Simulation summary

amorphous Ta$_{2}$O$_{5}$ film surface with an areal OH density of 4.7/nm², reaction [C4H9S]* + Ru(tmm)(CO)3 → [C4H9S]Ru(tmm)(CO)2* + CO (Ru(tmm)(CO)3 = tricarbonyl(trimethylenemethane)ruthenium) at a full inhibitor layer of butanethiol (bound by BuSH + OH* → C4H9S* + H2O; 3.1 per nm²), 1.27 nm² surface unit cell, gas-phase pressure of 10 Pa / transition-state theory on r2SCAN+rVV10 (remark: not checked against measurements; an unconfirmed saddle; one patch of a glass that a learned potential made; the slab has a lower form; with estimated vibrations) / log10 of the prefactor of the reaction from the adsorbed state in s⁻¹ (250 °C): 12.6 / log10 of the rate constant of the reaction from the adsorbed state in s⁻¹ (250 °C): -5.7
amorphous HfO$_{2}$ film surface with an areal OH density of 6.7/nm², reaction O-H* + HfCpCl3 → O-Hf(C5H5)Cl2* + HCl (HfCpCl3 = trichloro(cyclopentadienyl)hafnium) at a full inhibitor layer of bis(dimethylamino)dimethylsilane (bound by SiMe2(NMe2)2 + H* → SiC4H12N* + C2H7N; 1.7 per nm²), less one molecule per cell,, 1.19 nm² surface unit cell, gas-phase pressure of 10 Pa / transition-state theory on r2SCAN+rVV10 (remark: not checked against measurements; from a constrained structure, not a true saddle; one patch of a glass that a learned potential made; with estimated vibrations) / log10 of the prefactor of the reaction from the adsorbed state in s⁻¹ (250 °C): 13.1 / log10 of the rate constant of the reaction from the adsorbed state in s⁻¹ (250 °C): 8.6
Cu2O(100) with 5.6 bridging OH per nm² (a model of copper's native oxide), reaction Ru(tmm)(CO)3 → Ru(tmm)(CO)2* + CO (Ru(tmm)(CO)3 = tricarbonyl(trimethylenemethane)ruthenium) at a full inhibitor layer of acetic acid (bound by AcOH + OH* → C2H3O2* + H2O; 5.6 per nm²), less one molecule per cell,, 1.43 nm² cell, gas at 10 Pa / transition-state theory on r2SCAN+rVV10 (remark: not checked against measurements; with estimated vibrations) / log10 of the prefactor of the reaction from the adsorbed state in s⁻¹ (250 °C): 12.4 / log10 of the rate constant of the reaction from the adsorbed state in s⁻¹ (250 °C): -8.4
amorphous Si3N4 with 4.3 NH2 and 4.3 NH per nm², reaction [C4H7O2]* + HfCl4 → Cl* + [C4H7O2]HfCl3 at a full inhibitor layer of butanoic acid (bound by nPrCOOH + NH2* → C4H7O2* + NH3; 4.3 per nm²), 1.16 nm² cell, gas at 10 Pa / transition-state theory on r2SCAN+rVV10 (remark: not checked against measurements; a higher saddle may lie on the way; an unconfirmed saddle; its edge-sharing tetrahedra may be unusually reactive; one patch of a glass that a learned potential made; the slab has a lower form; with estimated vibrations) / log10 of the prefactor of the reaction from the adsorbed state in s⁻¹ (250 °C): 13.1 / log10 of the rate constant of the reaction from the adsorbed state in s⁻¹ (250 °C): -15.6
clean tungsten (110) surface, reaction [C2H3O2]* + Mo(NMe2)4 → NMe2* + [C2H3O2]Mo(NMe2)3* (Mo(NMe2)4 = tetrakis(dimethylamido)molybdenum) at a full inhibitor layer of acetic acid (bound by AcOH → C2H3O2* + ½ H2; 7.4 per nm²), 1.48 nm² surface unit cell, gas-phase pressure of 10 Pa / transition-state theory on r2SCAN+rVV10 (remark: not checked against measurements; from a constrained structure, not a true saddle; with estimated vibrations) / log10 of the prefactor of the reaction from the adsorbed state in s⁻¹ (250 °C): 8.6 / log10 of the rate constant of the reaction from the adsorbed state in s⁻¹ (250 °C): -71.8
amorphous SiO$_{2}$ film surface with an areal OH density of 4.1/nm², reaction tBuCOOH → O2CtBu* + H* (by O-H scission, opening one of the surface's Si-O bonds; tBuCOOH = pivalic acid), 1.45 nm² surface unit cell, gas-phase pressure of 10 Pa / transition-state theory on r2SCAN+rVV10 (remark: this method missed its lab check on sticking probabilities; one patch of a glass that a learned potential made; the slab has a lower form; with estimated vibrations) / log10 of the prefactor of the reaction from the adsorbed state in s⁻¹ (250 °C): 12.5 / log10 of the rate constant of the reaction from the adsorbed state in s⁻¹ (250 °C): 0.7
clean molybdenum (110) surface, reaction benzotriazole → C6H4N3* + H* (by N-H scission), 1.12 nm² surface unit cell, gas-phase pressure of 10 Pa / transition-state theory on r2SCAN+rVV10 (remark: this method missed its lab check on sticking probabilities; with estimated vibrations) / log10 of the prefactor of the reaction from the adsorbed state in s⁻¹ (250 °C): 13.3 / log10 of the rate constant of the reaction from the adsorbed state in s⁻¹ (250 °C): 4.5
bare Ru(0001), reaction Hf(NMe2)4 → Hf(NMe2)3* + NMe2* (Hf(NMe2)4 = tetrakis(dimethylamido)hafnium) at a full inhibitor layer of methanethiol (bound by MeSH → CH3S* + ½ H2; 6.3 per nm²), 1.57 nm² cell, gas at 10 Pa / transition-state theory on r2SCAN+rVV10 (remark: not checked against measurements; an unconfirmed saddle; the inhibitors move aside, over an unknown barrier; with estimated vibrations) / log10 of the prefactor of the reaction from the adsorbed state in s⁻¹ (250 °C): 8.6 / log10 of the rate constant of the reaction from the adsorbed state in s⁻¹ (250 °C): -10.9
bare C54-phase TiSi$_{2}$(001), reaction HfCp2Cl2 → Hf(C5H5)Cl2* + C5H5* (with further changes of bonds; HfCp2Cl2 = dichlorobis(cyclopentadienyl)hafnium), 1.57 nm² surface unit cell, gas-phase pressure of 10 Pa / transition-state theory on r2SCAN+rVV10 (remark: this method missed its lab check on sticking probabilities; a higher saddle may lie on the way; other bonds change too; the adsorbed molecule has a nearly broken bond; the saddle may be that of another motion; the slab has a lower form) / log10 of the prefactor of the reaction from the adsorbed state in s⁻¹ (250 °C): 12.6 / log10 of the rate constant of the reaction from the adsorbed state in s⁻¹ (250 °C): 12.7
amorphous WO$_{3}$ with an OH density of 4.1 nm⁻², as a model of native W oxide, reaction [C2H3O2]* + Ru(EtCp)2 → EtCp* + [C2H3O2]Ru(EtCp) (Ru(EtCp)2 = bis(ethylcyclopentadienyl)ruthenium) at a full inhibitor layer of acetic acid (bound by AcOH + OH* → C2H3O2* + H2O; 3.4 per nm²), less one molecule per cell,, 1.46 nm² surface unit cell, gas-phase pressure of 10 Pa / transition-state theory on r2SCAN+rVV10 (remark: not checked against measurements; a higher saddle may lie on the way; an inhibitor lifts off the surface, over an unknown barrier; from a constrained structure, not a true saddle; its electronic state is in doubt; may be too low, as electrons probably enter the slab's coarsely sampled conduction band; one patch of a glass that a learned potential made; with estimated vibrations) / log10 of the prefactor of the reaction from the adsorbed state in s⁻¹ (250 °C): 13.2 / log10 of the rate constant of the reaction from the adsorbed state in s⁻¹ (250 °C): -9.8
bare TiN(100) slab, reaction SiH3(NSi2H6) → SiH3* + NSi2H6*, 1.16 nm² surface unit cell, gas-phase pressure of 10 Pa / transition-state theory on r2SCAN+rVV10 (remark: this method missed its lab check on sticking probabilities; from a constrained structure, not a true saddle; with estimated vibrations) / log10 of the prefactor of the reaction from the adsorbed state in s⁻¹ (250 °C): 13.7 / log10 of the rate constant of the reaction from the adsorbed state in s⁻¹ (250 °C): 12.7
amorphous Al$_{2}$O$_{3}$ film surface with an areal OH density of 7.2/nm², reaction RuCpEt(CO)2 → Ru(C5H5)Et(CO)* + CO (RuCpEt(CO)2 = dicarbonyl(cyclopentadienyl)(ethyl)ruthenium), 1.11 nm² surface unit cell, gas-phase pressure of 10 Pa / transition-state theory on r2SCAN+rVV10 (remark: this method missed its lab check on sticking probabilities; includes a surface proton's move; one patch of a glass that a learned potential made; the slab has a lower form; with estimated vibrations) / log10 of the prefactor of the reaction from the adsorbed state in s⁻¹ (250 °C): 12.7 / log10 of the rate constant of the reaction from the adsorbed state in s⁻¹ (250 °C): -7.8
Co native oxide surface model: wurtzite CoO(0001), 5.7 OH/nm², all bridging, reaction HfCl4 → HfCl3* + Cl* at a full inhibitor layer of acetylacetone (enol) (bound by Hacac + OH* → C5H7O2* + H2O; 2.8 per nm²), less one molecule per cell,, 1.40 nm² surface unit cell, gas-phase pressure of 10 Pa / transition-state theory on r2SCAN+rVV10 (remark: not checked against measurements; an unconfirmed saddle; with estimated vibrations) / log10 of the prefactor of the reaction from the adsorbed state in s⁻¹ (250 °C): 13.1
amorphous TiO$_{2}$ film surface with an areal OH density of 4.1/nm², reaction O-[C6H11]* + MoO2Cl2 → O-MoOCl2(O[C6H11])* at a full inhibitor layer of 3-hexyne (bound by hexyne + H* → C6H11*; 2.7 per nm²), less one molecule per cell,, 1.46 nm² surface unit cell, gas-phase pressure of 10 Pa / transition-state theory on r2SCAN+rVV10 (remark: not checked against measurements; one patch of a glass that a learned potential made; with estimated vibrations) / log10 of the prefactor of the reaction from the adsorbed state in s⁻¹ (400 °C): 13.2 / log10 of the rate constant of the reaction from the adsorbed state in s⁻¹ (400 °C): 0.9
amorphous InGaZnO4 with 6.9 OH per nm², reaction HfCl4 → HfCl3* + Cl* at a full inhibitor layer of butanethiol (bound by BuSH + OH* → C4H9S* + H2O; 5.2 per nm²), 1.16 nm² cell, gas at 10 Pa / transition-state theory on r2SCAN+rVV10 (remark: not checked against measurements; a surface atom is drawn up, over an unknown barrier; from a constrained structure, not a true saddle; one patch of a glass that a learned potential made; the slab has a lower form; the top may be a constrained point on the way into the layer; with estimated vibrations) / log10 of the prefactor of the reaction from the adsorbed state in s⁻¹ (250 °C): 13.5 / log10 of the rate constant of the reaction from the adsorbed state in s⁻¹ (250 °C): 2.9
bare Cu(111), reaction Ru(EtCp)2 → Ru(EtCp)* + EtCp* (Ru(EtCp)2 = bis(ethylcyclopentadienyl)ruthenium) at a full inhibitor layer of methanesulfonic acid (bound by MeSO3H → CH3SO3* + ½ H2; 5.4 per nm²), less one molecule per cell,, 1.48 nm² cell, gas at 10 Pa / transition-state theory on r2SCAN+rVV10 (remark: not checked against measurements; a surface atom is drawn up, over an unknown barrier; from a constrained structure, not a true saddle; the inhibitors move aside, over an unknown barrier; the reference layer relaxed to a lower form; with estimated vibrations) / log10 of the prefactor of the reaction from the adsorbed state in s⁻¹ (250 °C): 13.9 / log10 of the rate constant of the reaction from the adsorbed state in s⁻¹ (250 °C): -14.9